Simulation summary

Formula & Space group & Case & Method & Remark & Result \\
\hline
KLi4NbO5 & P-1 & Nb on Li's site, site 2i at 0.39 0.66 0.11 & hybrid DFT (HSE06) & - & ε(+1/0) − E_v 4.01 eV; E_c − ε(+1/0) 1.59 eV; ε(0/-1) − E_v 4.67 eV; E_c − ε(0/-1) 0.93 eV; ε(-1/-2) − E_v 5.19 eV; E_c − ε(-1/-2) 0.41 eV \\
Cs3AsS4 & #62 & As vacancy & r2SCAN+rVV10 with HSE06 band edges & - & ε(+2/+1) − E_v 0.12 eV; E_c − ε(+2/+1) 3.36 eV; ε(+1/-1) − E_v 2.37 eV; E_c − ε(+1/-1) 1.10 eV; ε(-1/-3) − E_v 3.35 eV; E_c − ε(-1/-3) 0.13 eV \\
Y(SeO3)F & P21/m & interstitial O & hybrid DFT (HSE06) & - & ε(0/-2) − E_v 3.29 eV; E_c − ε(0/-2) 2.20 eV \\
Cs5Nb2S4Cl9 & #71 & Nb vacancy & r2SCAN+rVV10 with HSE06 band edges & further charges may be stable & ε(0/-1) − E_v 0.79 eV; E_c − ε(0/-1) 1.89 eV; ε(-1/-2) − E_v 1.39 eV; E_c − ε(-1/-2) 1.29 eV; ε(-2/-3) − E_v 2.02 eV; E_c − ε(-2/-3) 0.67 eV \\
Pb3ZrTi2O9 & Cm & Ti vacancy, site 2a at 0.65 0 0.17 & r2SCAN with HSE06 band edges & further charges may be stable & ε(+1/0) − E_v 0.29 eV; E_c − ε(+1/0) 3.09 eV; ε(0/-4) − E_v 0.55 eV; E_c − ε(0/-4) 2.84 eV \\
α-Al2O3 & - & complex of C at the Al position and Ca at the Al position & hybrid DFT (HSE06) & C_Al–Ca_Al(-4) has rearranged away from the named sites; the host may rearrange around C_Al–Ca_Al(-4); C_Al–Ca_Al(-4) may not be converged & ε(-3/-4) − E_v 7.00 eV; E_c − ε(-3/-4) 1.11 eV \\
Ga4AsP3 & #215 & Ga vacancy & hybrid DFT (HSE06) & - & ε(+3/+1) − E_v 0.34 eV; E_c − ε(+3/+1) 1.60 eV; ε(+1/-2) − E_v 0.93 eV; E_c − ε(+1/-2) 1.02 eV; ε(-2/-3) − E_v 1.09 eV; E_c − ε(-2/-3) 0.85 eV \\
Ag2GaAlS4 & #82 & Mg at the Al position & hybrid DFT (HSE06) & further charges may be stable & ε(0/-1) − E_v 0.39 eV; E_c − ε(0/-1) 2.32 eV \\
Ba3HfF10 & #63 & O at the F position, 8g (0.16, 0.6, 0.25) & r2SCAN with HSE06 band edges & - & ε(0/-1) − E_v 4.05 eV; E_c − ε(0/-1) 4.90 eV \\
wurtz-stannite Cu2CdSiSe4 & - & Se vacancy, Wyck. 4b, frac. coords. 0.23 0.16 0.64 & DD-RSH-CAM & further charges may be stable & ε(+2/0) − E_v 0.56 eV; E_c − ε(+2/0) 1.57 eV; ε(0/-2) − E_v 2.00 eV; E_c − ε(0/-2) 0.13 eV \\
Mg4Te3S & Pmn21 & F on S's site & DD-RSH-CAM & - & ε(+1/0) − E_v 2.70 eV; E_c − ε(+1/0) 1.33 eV; ε(0/-1) − E_v 2.79 eV; E_c − ε(0/-1) 1.24 eV \\
InGaZnO4 & #10 & complex of Li at the Zn position and W at the In position, compositionally ordered alloy & PBE0 & - & ε(+2/+1) − E_v 2.71 eV; ε(+1/0) − E_v 3.35 eV \\